Task: estimate the r2SCAN meta-GGA result for triclinic CsMnAu₅Zn₂ [P1, No. 1].
Answer: bulk modulus B0 60 GPa

Task: estimate the r²SCAN+rVV10 result for CaAl2Si2-type BaCd₂As₂.
Answer: bulk modulus B0 53 GPa

Task: estimate the r2SCAN meta-GGA result for tetragonal ZrSiSe [P4/nmm, No. 129].
Answer: bulk modulus B0 81 GPa
In experiments on ZrSiSe (P4/nmm), the bulk modulus is 80 GPa (tetragonal P4/nmm, 298 K, Birch-Murnaghan fit, B0' = 16, high-pressure synchrotron XRD).

Task: estimate the DFT (PBE) result for monoclinic Na₂(OH)I [C2/c, No. 15].
Answer: bulk modulus B0 8 GPa

Task: estimate the r²SCAN+rVV10 result for trigonal Tl₃LuV₂O₈ [P-3m1, No. 164].
Answer: bulk modulus B0 60 GPa

Task: estimate the r2SCAN meta-GGA result for cubic CsAgCl₂ [Pa-3, No. 205].
Answer: bulk modulus B0 8 GPa

Task: estimate the r2SCAN meta-GGA result for rhombohedral CaNb₂N₂ [R-3m, No. 166].
Answer: bulk modulus B0 200 GPa

Task: estimate the r2SCAN meta-GGA result for rhombohedral Zr₂CN [R-3m, No. 166].
Answer: bulk modulus B0 247 GPa

Q: What does r2SCAN meta-GGA give for hexagonal LuFe₃B₂ [P6/mmm, No. 191] (non-spin-polarized)?
A: The bulk modulus B0 is 233 GPa.

Task: estimate the DFT (PBE) result for rhombohedral Ti₁₀Mo₃Al₇ [R-3m, No. 166].
Answer: bulk modulus B0 133 GPa

Q: What does r2SCAN meta-GGA give for C14 Laves phase TiCr₂?
A: The bulk modulus B0 is 211 GPa.
When it is measured, the bulk modulus is 159 GPa (C14).

Q: What does r2SCAN meta-GGA give for cubic EuZrN₂ [Fd-3m, No. 227]?
A: The bulk modulus B0 is 180 GPa.

Task: estimate the r²SCAN+rVV10 result for K2NaGaP2 [Ibam].
Answer: bulk modulus B0 29 GPa

Task: estimate the r2SCAN meta-GGA result for hexagonal Ca₂ThAl₆ [P6/mmm, No. 191].
Answer: bulk modulus B0 59 GPa

Q: What does r2SCAN meta-GGA give for tetragonal Gd₂Bi [I4/mmm, No. 139]?
A: The bulk modulus B0 is 56 GPa.

Q: What does r2SCAN meta-GGA give for La2EuS4 [I-42d]?
A: The bulk modulus B0 is 69 GPa.